Computed values

CuNiO2 (C2/m), (100) surface, 12.1 Å film
functional: HSE12s
remark: doubtful: this k-mesh is coarse for a metal
electron affinity: 1.96 eV

tetragonal Ra2TeF2 (I4/mmm, no. 139), (100) face, d_slab = 4.4 Å
functional: HSE06
electron affinity: 1.47 eV

monoclinic ordered Mg0.5Cd0.5Se (Cm, no. 8), (010) face, d_slab = 10.6 Å
functional: LDA
electron affinity: 4.21 eV

columbite TiO2, (110) face, d_slab = 3.5 Å
functional: r2SCAN+rVV10
electron affinity: 4.36 eV
experiment: TiO2 (phase not stated): electron affinity = 4.8 eV (single crystal, (110) face, derived from measured work function minus bulk Fermi level depth, UPS and conductivity)

tetragonal Be2Zn3SSe4 (I-4m2, no. 119), (100) face, d_slab = 3.8 Å
functional: HSE06
electron affinity: 2.58 eV

monoclinic ordered Mg0.75Zn0.25O (Cm, no. 8), (010) face, d_slab = 6.6 Å
functional: HISS
electron affinity: 2.20 eV

orthorhombic Sr2ZnSb2 (Cmc21, no. 36), (100) face, d_slab = 9.2 Å
functional: TASK
electron affinity: 1.70 eV

orthorhombic SrMgZn2F8 (Cmmm, no. 65), (010) face, d_slab = 7.0 Å
functional: HSE06
electron affinity: 2.59 eV

cubic Fr2ScInCl6 (Fm-3m, no. 225), (110) face, d_slab = 7.7 Å
functional: r2SCAN
electron affinity: 2.62 eV

rhombohedral ordered Cd0.25Zn0.75Te (R3m, no. 160), (11-20) face, d_slab = 4.4 Å
functional: HISS
electron affinity: 2.81 eV

monoclinic Tl2ZrBr6 (C2/m, no. 12), (001) face, d_slab = 12.2 Å
functional: LDA
electron affinity: 4.23 eV

tetragonal ordered Si0.5Sn0.5 (P4322, no. 95), (001) face, 4.5-Å-thick slab passivated with hydrogen
functional: PBEsol
electron affinity: 3.14 eV

LuBiO3 (R3c), (11-20) surface, 11.8 Å film
functional: r2SCAN+D4
electron affinity: 3.06 eV

tetragonal In2SnS (I-42d, no. 122), (110) face, d_slab = 6.6 Å
functional: r2SCAN
electron affinity: 4.13 eV

Zr4SnSe10, sheet
functional: HSE06
electron affinity: 5.26 eV

tetragonal BeCdSe2 (I-42d, no. 122), (110) face, d_slab = 8.0 Å
functional: HSE06
electron affinity: 3.33 eV

AlAsSiS, indium on the aluminum site in a sheet, 1/12 substitution
functional: PBEsol+D3(BJ)
remark: doubtful
electron affinity: 3.95 eV

tetragonal MgAc2O4 (I4/mmm, no. 139), (100) face, d_slab = 9.8 Å
functional: PBEsol
electron affinity: 1.69 eV

rhombohedral InTe (R-3m, no. 166), sheet, thickness of 2 layers
functional: r2SCAN+D3(BJ)
electron affinity: 3.96 eV

trigonal InMnGaF6 (P312, no. 149), (11-20) face, d_slab = 10.9 Å
functional: HISS
electron affinity: 2.26 eV

Mg2SSe (Pmmn), (010) surface, 16.0 Å film
functional: LDA
electron affinity: 3.29 eV

orthorhombic Cd2HgSeTe2 (Cmc21, no. 36), (010) face, d_slab = 3.9 Å
functional: HSE12
electron affinity: 3.46 eV

half-Heusler ThRhSb, (110) face, d_slab = 11.7 Å
functional: r2SCAN+SOC
electron affinity: 3.30 eV

MgTe, (010) film, thickness ~14 Å, Se replacing the outermost Te atoms
functional: PBEsol
electron affinity: 3.63 eV